Computed values

Ac2Ge3O9 [I23] by r2SCAN meta-GGA → cell volume per atom 13.2 Å³ per atom
I1 O6 Sc1 Sr1 [P312] by AFQMC on cohesion (against r²SCAN) → AFQMC correction to the cohesive energy -0.06 eV per atom
Fe4GaS8 [F-43m] by r2SCAN meta-GGA → K_0 70 GPa
S1 Tl2 [P-3m1] by r²SCAN+rVV10 → elastic shear modulus 9 GPa, modulus of elasticity 23 GPa
Pt3Ge2 [Pnma], (201) surface by r2SCAN meta-GGA → workfunction 4.99 eV
As1 Cs5 I3 K1 [P4/nmm] by r²SCAN+rVV10 → calculated energy gap 1.20 eV
Al2 B2 Mn3 Re3 Y2 [Cm] by r2SCAN meta-GGA → net spin moment 0.00 μB/atom
Al2 Hg1 O4 [P21/c] by r²SCAN+rVV10 → cell volume per atom 11.3 Å³ per atom